ordered Hf₀.₈Ti₀.₂C, film with its surfaces parallel to the (100) planes, about 7 Å thick ({310} on the underlying cubic axes)
functional: r2SCAN
work function φ: 3.59 eV

AgAl₅ (10-10) (P-3m1), 9.9 Å film
functional: mBEEF
work function φ: 4.26 eV

Nb₂Se, W incorporated on the Nb sublattice (13-fold site) in a sheet, 1 in 16
functional: PBEsol
work function φ: 3.99 eV

NbPt₃, film with its surfaces parallel to the (100) planes, about 9 Å thick
functional: PBEsol
work function φ: 5.12 eV

InGa₄Al (100) (C2/m), 13.5 Å film
functional: WC
work function φ: 3.86 eV

CoPd, film with its surfaces parallel to the (10-10) planes, about 9 Å thick ({211} on the underlying cubic axes), with Pt for the outermost Pd
functional: TM
work function φ: 5.02 eV

Cu₂InSn (100) (Pmmn), 8.2 Å film
functional: LDA
work function φ: 4.47 eV

Sc₄Pd₂CuIn (10-10) (R-3m), 5.4 Å film
functional: HSE06
work function φ: 3.42 eV

IrRh₂Ni₂Al₅ (110) (P4/mmm), 6.2 Å film
functional: r2SCAN
work function φ: 4.86 eV

Zr₃Ti₃SiAs₂ (10-10) (P-62m), 6.0 Å film
functional: TASK
work function φ: 3.09 eV

SnSi₆C (010) (Cm), 9.1 Å film
functional: r2SCAN
work function φ: 4.81 eV

BaScZn₂ (110) (P4/mmm), 7.5 Å film
functional: r2SCAN
work function φ: 2.82 eV

CaCoSb₂ (101) (P4/nmm), 7.8 Å film
functional: MGGAC
work function φ: 4.77 eV

HfCrP (P-62m), (10-10) surface, 5.7 Å film
functional: r2SCAN
work function φ: 3.94 eV

MgRh₂Bi₄ (10-11) (R-3m), 3.9 Å film
functional: HSE06
work function φ: 4.35 eV

HfCrSi (010) (Pnma), 6.8 Å film
functional: PBEsol
work function φ: 4.13 eV

Pd₇Ag₂, film with its surfaces parallel to the (10-11) planes, about 11 Å thick ({311} on the underlying cubic axes), with Au for the outermost Ag
functional: PBEsol
work function φ: 5.21 eV

VSn4Se10 (C2/m), sheet, 1 layer
functional: HSE06+D3(BJ)
remark: doubtful: this k-mesh is coarse for a metal
work function φ: 6.35 eV

ScIrGa (Pnma), (100) surface, 9.5 Å film
functional: PBEsol
work function φ: 3.24 eV

Pt₂Pd₃Cu (101) (P4/mmm), 10.7 Å film
functional: PBEsol
work function φ: 5.04 eV

Ag2Al3 (R-3m), (10-11) surface, 10.2 Å film
functional: OFR2
work function φ: 4.22 eV

Ca₄Au₂Ge (10-11) (R-3m), 8.6 Å film
functional: r2SCAN+rVV10
work function φ: 2.72 eV

Ag₃InGa₃ (0001) (P6₃/mmc), 9.5 Å film
functional: SG4
work function φ: 4.18 eV

Y₆C₂N (010) (C2/m), 7.1 Å film
functional: HSE06
work function φ: 2.91 eV

Co₂PtNiAl₂ (110) (P4mm), 5.9 Å film
functional: PBEsol
work function φ: 5.02 eV

ScZrZn₃, film with its surfaces parallel to the (010) planes, about 13 Å thick (on the ordered crystal's own axes), with Lu for the outermost Sc
functional: r2SCAN
work function φ: 2.85 eV

Ti₄MoIr₃ (100) (I4/mmm), 6.6 Å film
functional: PBEsol
work function φ: 4.59 eV

PtAg₃Zn₄ (110) (P4/mmm), 6.1 Å film
functional: HSE06
work function φ: 4.41 eV

Mg₂Pt₃Al (010) (Cmmm), 6.2 Å film
functional: v2-sregTM
work function φ: 4.45 eV

V3Cu2 (I4/mmm), (001) surface, 13.7 Å film
functional: HSE06
work function φ: 4.53 eV

Ba₃In₂Bi₄ (010) (C2/m), 4.9 Å film
functional: optB88-vdW
work function φ: 3.19 eV

TaNbMoP₃ (010) (Amm2), 4.9 Å film
functional: PBEsol
remark: doubtful: the cells may differ in a second way, such as a distortion that only some of them made, so their differences needn't come from the stated change
work function φ: 4.47 eV